DFT results

When GaNbS₂ (P6̄m2) is calculated with DFT-r2SCAN, the C11 is 135 GPa, the C12 is 33.7 GPa, the C13 is 7.4 GPa, the C33 is 112 GPa and the C44 is 19.2 GPa.